{"compound": "V₆Nb", "space_group": "R3̄, rhombohedral", "method": "PBEsol", "volume [Å³/atom]": 14}